| compound | symmetry | system | method | result |
|---|---|---|---|---|
| Sr2ZnGe2OS6 | P-421m | (201) surface, ending in S over S | DFT-r2SCAN | surface relaxation Δz of the outer S atoms (relative to the slab center, outward positive) -0.11 Å |
| Cu2GeTeS2 | Imm2 | (110) surface, terminated by half a layer of Te over Cu | DFT-r2SCAN | surface relaxation Δz of the outer Te atoms (relative to the slab center, outward positive) 0.24 Å |
| ZrNi4Zn | F-43m | (100) surface, terminated by half a layer of Zn over 2 Ni | DFT-r2SCAN | surface relaxation Δz of the outer Zn atoms (relative to the slab center, outward positive) -0.24 Å |
| CaRh2Si2 | I4/mmm | (103) surface, terminated by Rh over Si | DFT-r2SCAN | surface relaxation Δz of the outer Rh atoms (relative to the slab center, outward positive) -0.21 Å |
| cristobalite-type boron phosphate | - | (100) surface, terminated by half a layer of O over O | DFT-r2SCAN | surface relaxation Δz of the outer O atoms (relative to the slab center, outward positive) 0.04 Å |
| 21R-silicon carbide | R3m | (11-20) surface, terminated by SiC over SiC | DFT-r2SCAN | surface relaxation Δz of the outer Si atoms (relative to the slab center, outward positive) -0.24 Å; surface relaxation Δz of the outer C atoms (relative to the slab center, outward positive) -0.02 Å |
| Zr3Pd4Bi2Sb2 | I-42m | (001) surface, terminated by half a layer of ZrBi2 over 2 Pd | DFT-r2SCAN | surface relaxation Δz of the outer Zr atoms (relative to the slab center, outward positive) -0.16 Å; surface relaxation Δz of the outer Bi atoms (relative to the slab center, outward positive) 0.02 Å |
| Ba2CrNbO6 | P63/mmc | (10-10) surface, ending in 2 O over half a plane of Ba2Cr4O2 and 4 O | r2SCAN+U | surface relaxation Δz of the outer O atoms (relative to the slab center, outward positive) -0.13 Å |
| xenotime YPO4 | I41/amd | (100) surface, ending in O over YPO2 | DFT-r2SCAN | surface relaxation Δz of the outer O atoms (relative to the slab center, outward positive) -0.02 Å |
| Hf2Ti2N3 | C2/m | (100) surface, ending in half a plane of N over Hf | DFT-r2SCAN | surface relaxation Δz of the outer N atoms (relative to the slab center, outward positive) -0.20 Å |
| HfCuGa | P63/mmc | (10-12) surface, terminated by CuGa over 2 Hf | DFT-r2SCAN | surface relaxation Δz of the outer Cu atoms (relative to the slab center, outward positive) -0.37 Å; surface relaxation Δz of the outer Ga atoms (relative to the slab center, outward positive) -0.14 Å |
| Te2SO7 | Pmn21 | (110) surface, terminated by O over 2 O | r2SCAN+rVV10 | surface relaxation Δz of the outer O atoms (relative to the slab center, outward positive) 0.04 Å |
| BaSn3 | P63/mmc | (10-11) surface, terminated by 2 Sn over Ba | DFT-r2SCAN | surface relaxation Δz of the outer Sn atoms (relative to the slab center, outward positive) 0.03 Å |
| Y6Ag5Au | Cmmm | (010) surface, terminated by Ag over Y2Ag | DFT-r2SCAN | surface relaxation Δz of the outer Ag atoms (relative to the slab center, outward positive) -0.22 Å |
| Ag3In(PO4)2 | C2/m | (110) surface, ending in AgO (out of AgPO) over P (out of AgPO) and 2 O | DFT-r2SCAN | surface relaxation Δz of the outer Ag atoms (relative to the slab center, outward positive) -0.27 Å; surface relaxation Δz of the outer O atoms (relative to the slab center, outward positive) -0.14 Å |
| Ba8Pt3P | R-3m | (0001) surface, terminated by 4 Ba over Pt3P | r2SCAN+rVV10 | surface relaxation Δz of the outer Ba atoms (relative to the slab center, outward positive) 0.00 Å |
| MnNb3O6 | C2/m | (11-1) surface, terminated by 2 O over O | DFT-r2SCAN | surface relaxation Δz of the outer O atoms (relative to the slab center, outward positive) -0.11 Å |
| V5Si3 | P63/mcm | (10-10) surface, ending in Si over V | DFT-r2SCAN | surface relaxation Δz of the outer Si atoms (relative to the slab center, outward positive) 0.03 Å |
| ScSe2 | P-1 | (010) surface, terminated by Se over Se and Sc | r2SCAN+rVV10 | surface relaxation Δz of the outer Se atoms (relative to the slab center, outward positive) -0.02 Å |
| MgV4O10 | P-1 | (001) surface, terminated by half a layer of Mg over O | r2SCAN+U | surface relaxation Δz of the outer Mg atoms (relative to the slab center, outward positive) -0.59 Å |
| tantalum dihydride | Fm-3m | (111) surface, terminated by H over Ta | DFT-r2SCAN | surface relaxation Δz of the outer H atoms (relative to the slab center, outward positive) 0.10 Å |
| In2SnSe | I-42d | (101) surface, terminated by half a layer of In over Se, In and Sn | r2SCAN+rVV10 | surface relaxation Δz of the outer In atoms (relative to the slab center, outward positive) -0.53 Å |
| Th2Tl | I4/mcm | (101) surface, terminated by Th over Tl | DFT-r2SCAN | surface relaxation Δz of the outer Th atoms (relative to the slab center, outward positive) -0.28 Å |
| gamma-In2Se3 | P61 | (10-10) surface, ending in Se over In2Se3 | r2SCAN+rVV10 | surface relaxation Δz of the outer Se atoms (relative to the slab center, outward positive) 0.02 Å |
| BaZnBi2 | I4/mmm | (101) surface, terminated by half a layer of Bi over Bi and Zn | r2SCAN+rVV10 | surface relaxation Δz of the outer Bi atoms (relative to the slab center, outward positive) -0.02 Å |
| ZrCoIrIn | F-43m | (100) surface, terminated by half a layer of CoIr over ZrIn | DFT-r2SCAN | surface relaxation Δz of the outer Co atoms (relative to the slab center, outward positive) -0.33 Å; surface relaxation Δz of the outer Ir atoms (relative to the slab center, outward positive) -0.30 Å |
| Sr6Zn2N | P21/c | (010) surface, terminated by Sr over Sr and Zn | DFT-r2SCAN | surface relaxation Δz of the outer Sr atoms (relative to the slab center, outward positive) -0.43 Å |
| MgRh4 | I4/m | (101) surface, terminated by half a layer of Mg over Rh | DFT-r2SCAN | surface relaxation Δz of the outer Mg atoms (relative to the slab center, outward positive) 0.01 Å |
| FeCo3Ga4 | P4/mmm | (001) surface, ending in half a plane of Fe over Ga | DFT-r2SCAN | surface relaxation Δz of the outer Fe atoms (relative to the slab center, outward positive) -0.18 Å |
| ScAsO4 | Cmcm | (112) surface, ending in O over O | DFT-r2SCAN | surface relaxation Δz of the outer O atoms (relative to the slab center, outward positive) -0.44 Å |
| (H3O)2ZrF6 | C2/c | (11-2) surface, ending in F over F, H and F | r2SCAN+rVV10 | surface relaxation Δz of the outer F atoms (relative to the slab center, outward positive) -0.76 Å |
| β-TeO2 | Pbca | (106) surface, ending in 0.5 O (out of TeO) over Te0.5O0.5 (out of TeO2), half a plane of O, 0.5 O (out of TeO2), 0.5 Te (out of TeO), half a plane of TeO, half a plane of TeO2, half a plane of O, half a plane of O, half a plane of TeO2, half a plane of TeO, Te0.5O (out of TeO), TeO1.5 (out of TeO2), O, half a plane of O, Te0.5O1.5 (out of TeO2), TeO0.5 (out of TeO) and TeO | r2SCAN+rVV10 | surface relaxation Δz of the outer O atoms (relative to the slab center, outward positive) -0.04 Å |